ordered In₀.₇₅Al₀.₂₅Sb (No. 215), native In interstitial, in the growth limit that most favours this defect
functional: r2SCAN+rVV10 with HSE06 band edges
remark: further charges may be stable
formation energy with the Fermi level at midgap: 1.67 eV

cubic Y₂O₃, interstitial Li atom, in the growth limit that most favours this defect
functional: r2SCAN with HSE06 band edges
formation energy with the Fermi level at midgap: -0.91 eV

olivine-type Mg₂GeS₄, Mg monovacancy, 4c site (0.23, 0.25, 0.5), most favorable growth conditions for this defect
functional: r2SCAN with HSE06 band edges
remark: further charges may be stable
formation energy with the Fermi level at midgap: 1.34 eV

Ag₂GaBSe₄ (No. 82), Se monovacancy, in the growth limit that most favours this defect
functional: r2SCAN with HSE06 band edges
formation energy with the Fermi level at midgap: 1.87 eV